Calculated properties

DFT (PBEsol) run on 33R-silicon carbide, -1.6% uniaxial deformation along [0001] finished: mean electron mass = 0.49 m_e; vs measured: unstrained SiC (alpha, wurtzite, P63mc): electron mass 0.6 m_e (300 K)
WC run on In2GaAlO6 (space group #187), (0001) plane strained biaxially by -2.25% finished: mean electron mass = 0.25 m_e
rev-vdW-DF2 run on α-SnSe (space group Pnma) finished: mean electron mass = 0.15 m_e
DFT-LDA run on B2NP (space group #187) finished: mean electron mass = 0.09 m_e
DFT (PBE) run on Li2TaAsO6 (space group #146), (0001) in-plane biaxial strain of +2.4%, no out-of-plane cell relaxation finished: mean electron mass = 0.66 m_e
DFT (PBE) run on Ge2N2O (space group #36), (001) plane strained biaxially by +1% finished: mean electron mass = 0.31 m_e
DFT (PBEsol) run on Si2GeO6 (space group #5), (001) plane strained biaxially by +3.6% finished: mean electron mass = 0.54 m_e
DFT-LDA run on NaCaSb (space group #129) finished: mean electron mass = 0.43 m_e
PBE+D3(BJ) run on SnSiO4 (space group #3), -1.5% uniaxial deformation along [100] finished: mean electron mass = 0.48 m_e
DFT (PBEsol) run on Ti2N2Se (space group Cmc21) finished: mean electron mass = 0.88 m_e
DFT (PBEsol) run on BaCaMg4P4 (space group #10), (100) in-plane biaxial strain of +3%, no out-of-plane cell relaxation finished: mean electron mass = 0.36 m_e
DFT-LDA run on K5AgS3 (space group #189) finished: mean electron mass = 0.29 m_e